formula & space group & case & functional & calculated band-gap energy [eV] & experiment \\
\hline
delta-AuSn & - & +2% biaxial strain in the (0001) plane, other dimensions held & MVS & 0.00 & unstrained AuSn (B8_1, P63/mmc): band gap 0 eV (a metal, no gap) \\
diniobium pentoxide & No. 12 & +3.38% shear strain between [100] and [010] & HSE06 hybrid DFT & 4.12 & unstrained Nb2O5 (amorphous): band gap 3.4 eV \\
TaAg3 & P4/nmm & - & HSE06 hybrid DFT & 0.00 & - \\
Mo3TiSe4Te4 & Pm & - & HSE06 hybrid DFT & 0.00 & - \\
Ba2InO4 & No. 139 & - & HSE06 hybrid DFT & 0.00 & - \\
FePt2Pd6 & No. 12 & +4.5% shear strain between [001] and [010] & PBEsol+SOC & 0.00 & - \\
CsYCdCl6 & No. 149 & on the lattice of CsScCdCl6 & r²SCAN0 & 6.86 & - \\
CoTeBr & P3m1 & - & DD-RSH-CAM & 1.83 & - \\
In4N2PAs & Pmm2 & - & v2-sregTM & 0.00 & - \\
Ca2SnSiP4 & No. 82 & on the lattice of Cd2SnSiP4 & SCAN0 & 3.16 & - \\
C16H4Cl4N4 & No. 2 & +1% biaxial strain in the (010) plane & evGW0@r²SCAN & 3.32 & - \\
Al3TeSe2 & No. 12 & on the lattice of Ga3TeSe2 & rev-vdW-DF2 & 1.43 & - \\